Calculated properties

Calculations on a (113)-oriented surface of HfCuSi$_{2}$ (hafnium copper silicide) in P4/nmm, no. 129 with r2SCAN+rVV10 yield a surface energy of 1.98 J/m2.
Calculations on the (010) surface of Ba3Zn2Ga in C2/c with DFT-PBEsol yield a surface energy of 0.38 J/m2.
With DFT (r2SCAN), we obtain for the (100) surface of TiBe4 in I4/mmm a surface energy of 2.74 J/m2.
Calculations on the (111) surface of La2Ga4O9 in Pbam with DFT (r2SCAN) (remark: perhaps lowered by a distortion) yield a surface energy of 0.86 J/m2.
With DFT (r2SCAN), we obtain for a (10-11)-oriented surface of LuPt$_{2}$B (lutetium platinum boride) in P6$_{2}$22, no. 180 a surface energy of 1.94 J/m2.
Calculations on a (10-17)-oriented surface of K$_{2}$BrCl in R-3m, no. 166 with DFT (r2SCAN) yield a surface energy of 0.23 J/m2.
With r2SCAN+rVV10, we obtain for a (110)-oriented surface of L12 Al$_{3}$Sc in Pm-3m, no. 221 a surface energy of 1.73 J/m2.
Calculations on a (201)-oriented surface of Tm-Lu-Os compound TmLuOs in Pnma, no. 62 with DFT (r2SCAN) (remark: perhaps lowered by a distortion) yield a surface energy of 1.27 J/m2.